DFT results

We ran r2SCAN meta-GGA on FeN2 (Pa-3, #205) and found that its volumetric mass density is 5.73 g cm⁻³, its E_compound − E_competing phases is 376 meV per atom, its cohesion energy is 4.48 eV atom⁻¹ and its D(EF) is 0.46 per eV per atom.
We ran r2SCAN meta-GGA on Mg2VO4 (P4_122, #91) and found that its volumetric mass density is 3.70 g cm⁻³, its E_compound − E_competing phases is 22 meV per atom and its cohesion energy is 5.62 eV atom⁻¹. Experiment gives Mg2VO4 (spinel, Fd-3m) a density of 3.66 g/cm³ (X-ray density).
When BaNi2HfO6 (C2/m) is calculated with r²SCAN+U, the volumetric mass density is 6.69 g cm⁻³ and the E_compound − E_competing phases is 99 meV per atom.
When BiSeO2 (P1, #1) is calculated with r²SCAN+rVV10, the volumetric mass density is 7.36 g cm⁻³, the E_compound − E_competing phases is 24 meV per atom and the cohesion energy is 3.78 eV atom⁻¹.